Ba$_3$MoO$_9$Rh$_2$ (P6$_3$/mmc, No. 194) by r²SCAN -> per-atom electron population of the occupied Ba(5p) states 5.9, centroid of the occupied Ba 5p PDOS (E$_{VBM}$ = 0) -12.05 eV, per-atom electron population of the occupied Rh(4d) states 7.2, centroid of the occupied Rh 4d PDOS (E$_{VBM}$ = 0) -2.79 eV, per-atom electron population of the occupied Mo(4d) states 3.5, centroid of the occupied Mo 4d PDOS (E$_{VBM}$ = 0) -5.69 eV
Co$_3$Pt (C2/m, No. 12) by r²SCAN -> per-atom electron population of the occupied Co(3d) states 7.7, centre of gravity of the occupied Co 3d states with respect to the Fermi energy -2.84 eV, per-atom electron population of the occupied Pt(5d) states 9.0, centre of gravity of the occupied Pt 5d states with respect to the Fermi energy -4.18 eV
MnZrO3 (R-3) by r²SCAN+U -> per-atom electron population of the occupied Mn(3d) states 5.2, centroid of the occupied Mn 3d PDOS (E$_{VBM}$ = 0) -2.20 eV, per-atom electron population of the occupied Zr(4d) states 1.8, centroid of the occupied Zr 4d PDOS (E$_{VBM}$ = 0) -4.04 eV, per-atom electron population of the occupied O(2p) states 5.0, centroid of the occupied O 2p PDOS (E$_{VBM}$ = 0) -3.20 eV
In$_8$La$_2$Mg (P4/mmm, No. 123) by r²SCAN -> per-atom electron population of the occupied In(5p) states 1.9, centre of gravity of the occupied In 5p states with respect to the Fermi energy -2.60 eV
Cs$_2$F$_{12}$In$_3$Tl (R-3m, No. 166) by r²SCAN -> per-atom electron population of the occupied Cs(5p) states 5.9, centroid of the occupied Cs 5p PDOS (E$_{VBM}$ = 0) -5.61 eV, per-atom electron population of the occupied Tl(6s) states 1.9, centroid of the occupied Tl 6s PDOS (E$_{VBM}$ = 0) -1.51 eV, per-atom electron population of the occupied Tl(6p) states 0.4, centroid of the occupied Tl 6p PDOS (E$_{VBM}$ = 0) -2.53 eV
Nb$_6$Ru$_5$Ta (Cmmm, No. 65) by r²SCAN -> per-atom electron population of the occupied Ta(5d) states 4.2, centre of gravity of the occupied Ta 5d states with respect to the Fermi energy -2.39 eV, per-atom electron population of the occupied Nb(4d) states 4.1, centre of gravity of the occupied Nb 4d states with respect to the Fermi energy -3.23 eV, per-atom electron population of the occupied Ru(4d) states 7.2, centre of gravity of the occupied Ru 4d states with respect to the Fermi energy -3.45 eV
CuSn$_3$Y$_2$ (Fmmm, No. 69) by r²SCAN -> per-atom electron population of the occupied Y(4d) states 2.2, centre of gravity of the occupied Y 4d states with respect to the Fermi energy -2.20 eV, per-atom electron population of the occupied Cu(3d) states 9.7, centre of gravity of the occupied Cu 3d states with respect to the Fermi energy -3.59 eV, per-atom electron population of the occupied Sn(5s) states 1.3, centre of gravity of the occupied Sn 5s states with respect to the Fermi energy -8.35 eV
Co$_3$Se$_8$ (R-3, No. 148) by r²SCAN -> per-atom electron population of the occupied Co(3d) states 7.8, centre of gravity of the occupied Co 3d states with respect to the Fermi energy -2.13 eV, per-atom electron population of the occupied Se(4p) states 4.2, centre of gravity of the occupied Se 4p states with respect to the Fermi energy -4.12 eV
AuHfTe$_3$Tl (P2$_1$/m, No. 11) by r²SCAN+rVV10 -> per-atom electron population of the occupied Te(5s) states 1.8, centroid of the occupied Te 5s PDOS (E$_{VBM}$ = 0) -11.61 eV, per-atom electron population of the occupied Te(5p) states 4.4, centroid of the occupied Te 5p PDOS (E$_{VBM}$ = 0) -3.04 eV
C$_6$H$_4$B$_2$O$_4$ (Pbca, No. 61) by r²SCAN+rVV10 -> per-atom electron population of the occupied O(2p) states 4.6, centroid of the occupied O 2p PDOS (E$_{VBM}$ = 0) -5.51 eV
HgIn2NpI6 (R3) by r²SCAN+U -> per-atom electron population of the occupied Hg(5d) states 10, centroid of the occupied Hg 5d PDOS (E$_{VBM}$ = 0) -4.94 eV, per-atom electron population of the occupied In(5s) states 1.9, centroid of the occupied In 5s PDOS (E$_{VBM}$ = 0) -2.95 eV, per-atom electron population of the occupied In(5p) states 1.0, per-atom electron population of the occupied Np(6d) states 2.3
Au$_2$N$_2$Sr$_5$ (C2/m, No. 12) by r²SCAN+rVV10 -> per-atom electron population of the occupied Au(5d) states 9.9, centre of gravity of the occupied Au 5d states with respect to the Fermi energy -4.62 eV, per-atom electron population of the occupied N(2p) states 4.8, centre of gravity of the occupied N 2p states with respect to the Fermi energy -1.28 eV
Ga$_2$IrSc$_5$ (I4/mcm, No. 140) by r²SCAN -> per-atom electron population of the occupied Ga(4p) states 2.8, centre of gravity of the occupied Ga 4p states with respect to the Fermi energy -2.01 eV
Ni$_4$Sb$_3$Se$_5$ (R3, No. 146) by r²SCAN -> per-atom electron population of the occupied Ni(3d) states 8.8, centre of gravity of the occupied Ni 3d states with respect to the Fermi energy -2.37 eV, per-atom electron population of the occupied Sb(5s) states 1.8, centre of gravity of the occupied Sb 5s states with respect to the Fermi energy -9.50 eV, per-atom electron population of the occupied Sb(5p) states 3.0, centre of gravity of the occupied Sb 5p states with respect to the Fermi energy -3.87 eV
Br$_6$CdHgRb$_2$ (C2/m, No. 12) by r²SCAN+rVV10 -> per-atom electron population of the occupied Br(4p) states 5.6, centroid of the occupied Br 4p PDOS (E$_{VBM}$ = 0) -1.48 eV
Bi$_3$K$_3$SnTe$_8$ (R-3m, No. 166) by r²SCAN+rVV10 -> per-atom electron population of the occupied K(3p) states 6.0, centroid of the occupied K 3p PDOS (E$_{VBM}$ = 0) -13.81 eV, per-atom electron population of the occupied Bi(6s) states 2.0, centroid of the occupied Bi 6s PDOS (E$_{VBM}$ = 0) -10.20 eV, per-atom electron population of the occupied Bi(6p) states 2.5, per-atom electron population of the occupied Sn(5s) states 1.4
CuGa$_2$Zr$_2$ (P4/mbm, No. 127) by r²SCAN -> per-atom electron population of the occupied Ga(4p) states 2.5, centre of gravity of the occupied Ga 4p states with respect to the Fermi energy -2.84 eV
ClCo$_2$O$_4$P (C2/c, No. 15) by r²SCAN+U -> per-atom electron population of the occupied Co(3d) states 7.2, centroid of the occupied Co 3d PDOS (E$_{VBM}$ = 0) -2.56 eV, per-atom electron population of the occupied P(3p) states 1.0, centroid of the occupied P 3p PDOS (E$_{VBM}$ = 0) -5.65 eV, per-atom electron population of the occupied O(2p) states 5.1, centroid of the occupied O 2p PDOS (E$_{VBM}$ = 0) -3.49 eV
GeLa$_2$Rh$_4$Sb$_3$ (P-4m2, No. 115) by r²SCAN -> per-atom electron population of the occupied Ge(4s) states 1.4, centre of gravity of the occupied Ge 4s states with respect to the Fermi energy -8.84 eV, per-atom electron population of the occupied Ge(4p) states 2.7, centre of gravity of the occupied Ge 4p states with respect to the Fermi energy -3.23 eV, per-atom electron population of the occupied Sb(5s) states 1.5, centre of gravity of the occupied Sb 5s states with respect to the Fermi energy -10.24 eV
GaPt$_{12}$Zn$_3$ (P4/mmm, No. 123) by r²SCAN -> per-atom electron population of the occupied Ga(4p) states 2.2, centre of gravity of the occupied Ga 4p states with respect to the Fermi energy -4.99 eV
GaRu$_4$Sc$_5$ (P4/mmm, No. 123) by r²SCAN -> per-atom electron population of the occupied Sc(3d) states 1.8, centre of gravity of the occupied Sc 3d states with respect to the Fermi energy -1.81 eV, per-atom electron population of the occupied Ru(4d) states 7.5, centre of gravity of the occupied Ru 4d states with respect to the Fermi energy -1.72 eV, per-atom electron population of the occupied Ga(4s) states 1.2, centre of gravity of the occupied Ga 4s states with respect to the Fermi energy -6.40 eV
C15H16BrNO5 (P-1) by r²SCAN+rVV10 -> per-atom electron population of the occupied C(2p) states 2.7, centroid of the occupied C 2p PDOS (E$_{VBM}$ = 0) -4.97 eV, per-atom electron population of the occupied H(1s) states 0.7, centroid of the occupied H 1s PDOS (E$_{VBM}$ = 0) -5.45 eV, per-atom electron population of the occupied O(2p) states 4.4, centroid of the occupied O 2p PDOS (E$_{VBM}$ = 0) -4.09 eV
SiB$_3$ (triboron silicide) (Imma, No. 74) by r²SCAN -> per-atom electron population of the occupied Si(3p) states 2.5, centroid of the occupied Si 3p PDOS (E$_{VBM}$ = 0) -3.15 eV, per-atom electron population of the occupied B(2p) states 2.4, centroid of the occupied B 2p PDOS (E$_{VBM}$ = 0) -4.50 eV
CrN6H18I7 (C2/m) by r²SCAN+U+rVV10 -> per-atom electron population of the occupied Cr(3d) states 4.2, centroid of the occupied Cr 3d PDOS (E$_{VBM}$ = 0) -3.13 eV, per-atom electron population of the occupied N(2p) states 4.3, centroid of the occupied N 2p PDOS (E$_{VBM}$ = 0) -6.74 eV, per-atom electron population of the occupied H(1s) states 0.5, centroid of the occupied H 1s PDOS (E$_{VBM}$ = 0) -7.82 eV